Q: What does LDA give for ZrWC2 [Pmm2] (-2% uniaxial strain parallel to [001])?
A: The V/N is 11.4 Å³ per atom.